First-principles data

Ti2TaNbSi2Ge2 (space group Pmm2, #25) by PBE → average bond length from Ta to its 12 closest atoms 2.857 Å